MnNi2, (001) film, about 11 Å thick ({100} on the underlying cubic axes), with Co for the outermost Mn; BEEF-vdW; net magnetic moment 1.32 μB per atom
monoclinic Sc5CNCl7 (Cm), middle dopant–dopant configuration; hybrid DFT (HSE06) (remark: doubtful: it includes the strain energy of another functional's geometry); interaction energy of the pair (negative for attraction) -0.273 eV
cubic FrKScAgCl6 (F-43m); PET-MAD-S 1.6 (machine-learned potential); bulk modulus 32 GPa
monoclinic Co4PtNiAl2 (C2/m), point defect Zn_Al, substituted fraction x = 1/8; DFT-PBEsol; lattice constant a 8.148 Å; lattice constant b 3.580 Å; lattice constant c 7.101 Å; mean distance from the doped site to its 12 nearest neighbours 2.545 Å; change in volume per atom 0.052 %
Cu2CdGeS3Te (Cm), (010) surface, 15.8 Å film; WC (remark: doubtful: it includes the strain energy of another functional's geometry); surface energy 0.48 J/m²
orthorhombic Ru3NiAl6 (Amm2), (010) facet, 6.5 Å thin film; DFT (r2SCAN); mean distance to the nearest neighbour 2.497 Å; distance between the film's outermost nuclei 4.586 Å; shortest distance between two atoms 2.376 Å
monoclinic Ti3MoC4 (C2/m); DFT-PBEsol (remark: without LO-TO splitting); highest zone-center phonon frequency 732 cm⁻¹
Zn2ZrSn3O10 (Cm); DFT-PBEsol; mean electron effective mass 0.31 electron masses
orthorhombic CdZn3S4 (Pmn21), (100) facet, 9.6 Å thin film; PET-MAD-S 1.6 (machine-learned potential); surface energy 0.47 J/m²
monoclinic Hf2Mo3Si4 (P21/c), (100) facet, 12.5 Å thin film; hybrid DFT (HSE06) (remark: doubtful: it includes the strain energy of another functional's geometry); surface energy 2.06 J/m²
Mg3La4Sc, (110)-oriented film, approximately 11 Å thick, with Y on the outermost La sites; DFT (r2SCAN); density of states within about 0.2 eV of the Fermi level 1.335 states/eV per atom
Zn2Cd2SSe2Te (Amm2); DFT-PBEsol; bulk modulus 56 GPa
monoclinic TaNbO5 (C2), neutral point defect Ta_Nb, 28-atom host supercell, chemical potentials taken from the elemental phases; hybrid DFT (HSE06) (remark: doubtful: it includes the strain energy of another functional's geometry); formation energy -0.54 eV
rhombohedral La3P2 (R-3m); DFT-PBEsol; bulk modulus 36 GPa
tetragonal NaTlO2 (I41/amd), (101) facet, 12.8 Å thin film; hybrid DFT (HSE06); calculated smallest direct gap 2.330 eV
monoclinic Ga2Al5N7 (C2/m); r2SCAN+D3(BJ)+SOC; formation energy -1.15 eV per atom